DFT results

## InGaZnO4 (P2/m), Sn on Ga's site next to a vacancy of In, with its cations ordered, on the In site with 6 O neighbours at a mean 2.19 Å, net spin 2 μB at charge 0 and 1 μB at charge -1
HSE06 results
remark: one charge is never the lowest (negative U); the same atoms are lower as another defect; the carrier changes its orbital on the way; from an extrapolated curve; such barriers missed their lab check, and real ones can be far lower
classical capture barrier from the configuration-coordinate curves (electron capture at charge 0): 0.12 eV
classical capture barrier from the configuration-coordinate curves (hole capture at charge -1): 0.00 eV

## interstitial oxygen in a monoclinic HfO₂(010) stack between TiN(001) electrodes, enriched by 7.5 O per nm², 5.5 Å from the electrode's outer plane at interface 1, in the monoclinic HfO2, 9.4×10¹³ per cm²
r²SCAN results
remark: one site in one model
charge state at the electrode's Fermi level: -2 e
number of Bader electrons that the electrode gains from the defect: -0.72
Bader charge of the O atom: -1.32 e
length of the O atom's shortest bond, to Hf: 2.030 Å

## 4H-silicon carbide, complex of an As substitutional on Si and a F substitutional on C, 4H polytype, charge +1, spin 1/2, on the hexagonal site of Si and the quasi-cubic site of C, about C1 symmetry, nucleus: Si with 4 C at 1.88 to 1.90 Å, 2.96 Å from the atom with the most spin
r2SCAN on HSE06 geometries results
remark: the isotropic part lacks core polarization
isotropic ²⁹Si hyperfine coupling a: -28.1 MHz
axial ²⁹Si hyperfine coupling b (A∥ = a + 2b): -2.09 MHz

## the reaction AlH(CH3)2* → AlH(CH3)* + CH3* on Al-terminated Al3Ta(110) precovered with 5.7 I per nm², 1.4 nm² cell
harmonic transition-state theory on optB88-vdW//rev-vdW-DF2 results
remark: the same calculation in rev-vdW-DF2 missed its lab check on clean surfaces' barriers; the layer rearranges into a higher form than its reference, and a lower one may exist; an adsorbed state may be short-lived; only an estimate, as no saddle converged; further bonds break past the saddle
log10 of the backward rate constant in s⁻¹ (300 °C, per site at unit coverages): 11.1

## α-cristobalite SiO2(101) with 4.9 single silanols per nm², band of the symmetric C-H stretch of CH3 bonded to N (6 modes per cell) at the reacting site after the step Mg-O-H* + Hf(NMe2)4 → Mg-O-Hf(NMe2)3* + HNMe2 (earlier: MgCp2 binds at O-H and loses Cp as CpH, then H2O replaces the grafted group's Cp with OH, releasing CpH), 1.6 nm² cell
PBEsol results
remark: the product may have lower forms
mean length of the stretching bonds: 1.111 Å

## bulk solid LaCl₃ (P63/m), etch reaction LaCl3(s) + 2 CH3SH(g) → LaCl(SCH3)2(g) + 2 HCl(g)
rev-vdW-DF2//r2SCAN+rVV10 results
remark: only r2SCAN+rVV10 has a lab check's verdict
overall reaction energy per atom removed: 4.85 eV

## the gas-phase reaction Hf(CH3O)(MeCp)2(CH3) + Si(O)(OSiH3)2 → Hf(OSi(CH3)(OSiH3)2)(CH3O)(MeCp)2, second reactant: a molecular model of a silanone, which is an Si=O; surface modeled: silica
ωB97X-D3(BJ) results
reaction entropy at 298 K and 1 bar: -213.2 J/(mol K)
zero-point contribution to the reaction enthalpy: 10.2 kJ/mol

## Ir(111) with no preadsorbed species, band of the umbrella of CH3 bonded to C (one mode per cell) at the reacting site before the step Et* + H* → C2H6 (earlier: C2H6 dissociates at a bond to H), 1.0 nm² cell
rev-vdW-DF2 results
remark: such values missed their lab check in r2SCAN+rVV10
harmonic wavenumber: 1335 cm-1

## H-saturated Ge(100)-2×1 (two H per dimer, one on each Ge), band of the antisymmetric N-C stretch of CH3 bonded to N (one mode per cell) at the reacting site after the step Ge-H* + SiMe3(NMe2) → Ge-NMe2* + SiHMe3, 1.3 nm² cell
r2SCAN+rVV10 results
remark: not checked against measurements; the product may have lower forms
infrared intensity (per cell, field normal to the surface): 2.8 km/mol

## clean (110)-oriented InP surface, Si atom (bonded to N and 3 C) of intact adsorbed SiMe3(NMe2), coverage 0.68 per nm²
r2SCAN ΔSCF on r2SCAN+rVV10 geometries results
remark: not checked against measurements
core-level Si 2p3/2 binding-energy shift (relative to Si bonded to N and 3 C in gaseous SiMe3(NMe2)): 0.22 eV
initial-state part of the Si 2p3/2 shift (relative to Si bonded to N and 3 C in gaseous SiMe3(NMe2)): 1.48 eV
final-state (screening) part of the Si 2p3/2 shift (relative to Si bonded to N and 3 C in gaseous SiMe3(NMe2)): -1.26 eV

## MgO(111) covered with bridging OH at 13.1 per square nanometre, band of the O-H stretch of weakly hydrogen-bonded OH bonded to three Mg (2 modes per cell) at the reacting site after the step O-H* + Hf(NMe2)4 → O-Hf(NMe2)3* + HNMe2, 0.9 nm² cell
PBEsol results
remark: not checked against measurements; the product may have lower forms
infrared intensity (per cell, field normal to the surface): 55 km/mol

## a single Ta adatom at an A step (with a square microfacet) of Rh(111)
PBEsol results
remark: the same calculation in r2SCAN+rVV10 missed its lab check on metal adatoms; the adatom is metastable, as it's lower once it enters or rearranges the surface
adsorption energy at the step's foot, from the free atom (negative if bound): -10.004 eV